First-principles data

Formula  Symmetry  System  Theory  Remark  Energy relative to the ferromagnetically initialized state [meV per Fe atom]
FeYAsS  P4/nmm  spins alternating (110) planes  WC  doubtful: it includes the strain energy of another functional's geometry  -137.4